DFT results

## TiTe [I4$_1$md], neutral native tellurium interstitial, 36-atom cell, Te-rich
HSE06 hybrid DFT results
remark: doubtful: it includes the strain energy of another functional's geometry
ΔE$_f$: 4.95 eV

## Si$_3$CGe$_2$ [Imm2], neutral native carbon interstitial, 30-atom cell, from the pure elements
DFT (PBEsol) results
ΔE$_f$: 1.75 eV

## Al$_3$CoTa$_2$ [R$\bar{3}$m], neutral tantalum vacancy, 24-atom cell, from the pure elements
HSE06 hybrid DFT results
remark: doubtful: it includes the strain energy of another functional's geometry
ΔE$_f$: 3.84 eV

## Hg$_3$Cd$_4$Se$_2$Te$_5$ [P1], neutral tellurium vacancy (site 5 of 5), 28-atom cell, from the pure elements
HSE06 hybrid DFT results
remark: doubtful: it includes the strain energy of another functional's geometry
ΔE$_f$: 1.64 eV

## TiSi$_2$NbC$_4$ [P3m1], neutral antisite niobium on the titanium sublattice, 32-atom cell, from the pure elements
r2SCAN meta-GGA results
ΔE$_f$: 1.01 eV

## Mg2BeCd3Te6 [P3m1], neutral Te-on-Be antisite, 48-atom cell, from the pure elements
SCAN results
remark: doubtful: it includes the strain energy of another functional's geometry
ΔE$_f$: 1.34 eV

## HfMg$_{14}$Ca [P4/mmm], neutral magnesium vacancy (site 4 of 5), 32-atom cell, from the pure elements
LAK results
remark: doubtful: it includes the strain energy of another functional's geometry
ΔE$_f$: 1.46 eV

## Al$_3$Ta$_5$ [Fmmm], neutral aluminum vacancy (9-fold site), 32-atom cell, Al-rich
PET-MAD-S 1.6 (machine-learned potential) results
ΔE$_f$: 2.69 eV

## In$_4$Rb [I4/mmm], neutral antisite indium on the rubidium sublattice, 25-atom cell, In-rich
r2SCAN+SOC results
remark: doubtful: it includes the strain energy of another functional's geometry
ΔE$_f$: 0.32 eV

## ScY$_2$MgC [P4/mmm], neutral magnesium vacancy, 40-atom cell, from the pure elements
PET-OMAD-S (machine-learned potential) results
ΔE$_f$: 1.18 eV

## Hf3PtSe8 [C2/m], neutral Se vacancy (site 3 of 4), 36-atom cell, from the pure elements
SOGGA results
remark: doubtful: it includes the strain energy of another functional's geometry
ΔE$_f$: 2.75 eV

## Al$_2$Ga$_4$PAs$_5$ [P1], neutral hydrogen interstitial, 24-atom cell, from the pure elements
PET-OMat-S (machine-learned potential) results
ΔE$_f$: 1.20 eV

## SnGe5 [P21], neutral H interstitial, 24-atom cell, Sn-rich
r2SCAN meta-GGA results
ΔE$_f$: 0.86 eV

## Hf$_2$Se$_3$ [P2$_1$/m], neutral hafnium vacancy (site 1 of 2), 30-atom cell, Se-rich
r2SCAN meta-GGA results
ΔE$_f$: -1.84 eV

## Tl$_5$Te$_2$Br [I4/mcm], neutral thallium vacancy (6-fold site), 32-atom cell, from the pure elements
HSE06 hybrid DFT results
remark: doubtful: it includes the strain energy of another functional's geometry
ΔE$_f$: 1.04 eV

## Mo2IrRh5 [Amm2], neutral Rh vacancy (site 3 of 3), 32-atom cell, from the pure elements
r2SCAN+SOC results
remark: doubtful: it includes the strain energy of another functional's geometry
ΔE$_f$: 2.36 eV

## Zn$_2$Ag$_5$Mg [I4/mcm], neutral antisite zinc on the magnesium sublattice, 32-atom cell, from the pure elements
PET-OMat-S (machine-learned potential) results
ΔE$_f$: 0.35 eV

## Pt$_6$Ca$_2$Si$_3$ [P31m], neutral antisite silicon on the platinum sublattice (10-fold site), 33-atom cell, from the pure elements
DFT-LDA results
remark: doubtful: it includes the strain energy of another functional's geometry
ΔE$_f$: 0.41 eV

## Ga$_3$Co$_3$Ge [R$\bar{3}$m], neutral antisite gallium on the cobalt sublattice, 28-atom cell, from the pure elements
r2SCAN+rVV10 results
ΔE$_f$: 2.25 eV

## GaAlP2 [P21/m], neutral P-on-Ga antisite, 32-atom cell, from the pure elements
DFT-LDA results
remark: doubtful: it includes the strain energy of another functional's geometry
ΔE$_f$: 1.73 eV

## Al$_5$CoTi [P4/mmm], neutral titanium vacancy, 28-atom cell, from the pure elements
DFT-LDA results
remark: doubtful: it includes the strain energy of another functional's geometry
ΔE$_f$: 1.66 eV

## TiAu$_3$NaTe$_4$ [P$\bar{4}$3m], neutral antisite sodium on the gold sublattice, 36-atom cell, from the pure elements
LAK results
remark: doubtful: it includes the strain energy of another functional's geometry
ΔE$_f$: -0.77 eV

## GeSi$_6$C$_6$Sn [Cm], neutral lithium interstitial, 42-atom cell, from the pure elements
r2SCAN+SOC results
remark: doubtful: it includes the strain energy of another functional's geometry
ΔE$_f$: 1.42 eV

## BiSc$_5$Se$_4$ [Immm], neutral selenium vacancy (site 2 of 2), 30-atom cell, from the pure elements
HSE06 hybrid DFT results
remark: doubtful: it includes the strain energy of another functional's geometry
ΔE$_f$: 4.12 eV

## SnGe3C2 [P3m1], neutral Ge interstitial, 24-atom cell, from the pure elements
r2SCAN+D3(BJ) results
remark: doubtful: it includes the strain energy of another functional's geometry
ΔE$_f$: 3.61 eV

## Ga$_2$STe$_2$ [Imm2], neutral antisite sulfur on the tellurium sublattice, 35-atom cell, from the pure elements
DFT (PBEsol) results
ΔE$_f$: -0.56 eV

## Hf3ZrO8 [C2/m], neutral O vacancy (site 1 of 3), 36-atom cell, from the pure elements
HSE06 hybrid DFT results
remark: doubtful: two programs disagree under PBEsol
ΔE$_f$: 7.00 eV

## Al$_2$TiHf [P4/mmm], neutral antisite aluminum on the titanium sublattice, 32-atom cell, from the pure elements
r2SCAN meta-GGA results
ΔE$_f$: -0.02 eV

## AlPt$_2$Ti [P4/mmm], neutral titanium vacancy, under -1% of biaxial strain in the (001) plane, 48-atom cell, from the pure elements
DFT (PBEsol) results
ΔE$_f$: 2.08 eV

## RhYGe [Pnma], neutral hydrogen interstitial, 24-atom cell, from the pure elements
r2SCAN meta-GGA results
ΔE$_f$: -0.14 eV

## AlCo$_2$Ge$_2$ [P$\bar{3}$m1], neutral nitrogen interstitial, 30-atom cell, from the pure elements
BEEF-vdW results
remark: doubtful: it includes the strain energy of another functional's geometry
ΔE$_f$: 2.24 eV

## Mo$_3$TiS$_7$Te [P3m1], neutral oxygen interstitial, 36-atom cell, from the pure elements
r2SCAN+rVV10 results
ΔE$_f$: -2.70 eV